Sr2SiCN4 (C2/m) was studied in MACE-MPA-0 (machine-learned potential) (remark: without LO-TO splitting), where its ω_max(Γ) equals 1951 cm⁻¹.

Within PET-OMat-S (machine-learned potential), RhPt3 (Pm-3m) (+1.2% biaxial strain in the (001) plane) (remark: without LO-TO splitting) is found to have an ω_max(Γ) of 194 cm⁻¹.

Within PBEsol, LaOsSbO6 (P312) (remark: without LO-TO splitting) is found to have an ω_max(Γ) of 685 cm⁻¹.

FrK2NbO4 (I-42m, no. 121) was studied in PET-MAD-S 1.6 (machine-learned potential) (remark: without LO-TO splitting), where its ω_max(Γ) equals 778 cm⁻¹.

Within r²SCAN+D3(BJ), C4Br4S3 (P-1, no. 2) (remark: without LO-TO splitting) is found to have an ω_max(Γ) of 1409 cm⁻¹.

Li8WSe3O16 (P2, no. 3) was studied in PET-OMat-S (machine-learned potential) (remark: without LO-TO splitting), where its ω_max(Γ) equals 854 cm⁻¹.

C4F4S3 (P-1, no. 2) was studied in rVV10 (remark: without LO-TO splitting), where its ω_max(Γ) equals 1465 cm⁻¹.

Within r2SCAN, Sc2N3 (P-3m1, no. 164) (same cell size and shape as U2N3) (remark: without LO-TO splitting) is found to have an ω_max(Γ) of 385 cm⁻¹.

Within PET-OMat-S+D3(BJ) (machine-learned potential), mercurous fluoride (HgF) (I4/mmm, no. 139) (remark: without LO-TO splitting) is found to have an ω_max(Γ) of 327 cm⁻¹.

Within PBEsol, CaAu2Sn7 (I4/mmm, no. 139) (remark: without LO-TO splitting) is found to have an ω_max(Γ) of 159 cm⁻¹.

Within MACE-MPA-0 (machine-learned potential), Sc2BC2 (I4/mmm, no. 139) (under biaxial strain of +1.5% in the (001) plane) (remark: without LO-TO splitting) is found to have an ω_max(Γ) of 1326 cm⁻¹.

Within HSE06+D3, In2TeSe (P-6m2, no. 187) (remark: without LO-TO splitting) is found to have an ω_max(Γ) of 216 cm⁻¹.

Within BEEF-vdW, Cu2RhAl3 (P4/mmm) (remark: without LO-TO splitting) is found to have an ω_max(Γ) of 333 cm⁻¹.

TiRu (Pm-3m, no. 221) (same cell size and shape as TiCo) was studied in PBEsol (remark: without LO-TO splitting), where its ω_max(Γ) equals 290 cm⁻¹.

Within EAM (force field), Ta5Pd2 (I4/mmm, no. 139) (remark: without LO-TO splitting) is found to have an ω_max(Γ) of 158 cm⁻¹.

Sr3Bi2Se4Te2 (R-3m) was studied in HSE06+D3(BJ) (remark: without LO-TO splitting), where its ω_max(Γ) equals 205 cm⁻¹.